bare amorphous InGaZnO4, etch step *Ga + *OH + HBr(g) → *Ga-Br + H2O(g) (HBr turning OH into H2O, with its Br going to Ga; once the site has reacted with 1 HBr), 1.16 nm² cell by r2SCAN+rVV10 (remark: not checked against measurements; one patch of a glass that a learned potential made; other bonds change too) -> energy of the separated products relative to the separated reactants, at the most favourable site found -0.92 eV
the reaction CH3OH* + O* → CH3O* + OH* on Ru(0001) precovered with 11.8 O per nm², 1.02 nm² cell by r2SCAN+rVV10//rev-vdW-DF2 (remark: not checked against measurements) -> ΔE_rxn (species adsorbed separately) 0.01 eV
the reaction cyclo[C(CH2CH3)CH2CH2CHCH]* → EtCpH* + H* on Co/Si-terminated CoSi2(110), EtCpH: 1-ethylcyclopentadiene by optB88-vdW//rev-vdW-DF2 (remark: not checked against measurements) -> ΔE_rxn (species adsorbed separately) -0.03 eV
Cu2O(100) with 5.6 bridging OH/nm² (model of native copper oxide), reaction MoOCl4 → MoOCl3* + Cl*, simulation cell cross-section 1.43 nm² by r2SCAN+rVV10 (remark: not checked against measurements) -> final-state energy with products adsorbed, relative to reactants at infinite separation -2.33 eV